When monoclinic ordered Si0.75Ge0.25S (Cm) is calculated with r²SCAN+D3(BJ), the mean bond length at the Si site for 4-fold coordination is 2.264 angstrom and the mean bond length at the Ge site for 4-fold coordination is 2.325 angstrom.